crystal & space group & case & theory & remark & density of states within about 0.2 eV of the Fermi energy [states/eV per atom] \\
\hline
CaPtGeSi$_{2}$ (100) & #107 & 6.4 Å film & GGA-PBEsol & doubtful & 0.525 \\
Ti$_{3}$W$_{3}$Al$_{2}$ (10-10) & #155 & 6.1 Å film & GGA-PBEsol & - & 0.928 \\